Computed values

formula, case, method, shortest bond of O (in its preferred domain) [Å], Bader charge of O (in its preferred domain) [e]
"(Y_Al, O_N) defect pair at the 180° domain wall parallel to (101̄0) in hexagonal wurtzite AlN", "the zigzag inversion boundary IDB*, charge +1, defect at (0.333, 0.667, 0) and (-0.333, 0.333, 0) of the non-polar parent's cell, one defect per 93 Å² of wall", r2SCAN+rVV10, 1.89, -1.73
"(Sc_Al, O_N) defect pair at the 180° domain wall parallel to (101̄0) in hexagonal wurtzite AlN", "the zigzag inversion boundary IDB*, charge +1, defect at (0.333, 0.667, 0) and (0.333, 0.667, -0.5) of the non-polar parent's cell, one defect per 93 Å² of wall", r2SCAN+rVV10, 1.92, -1.72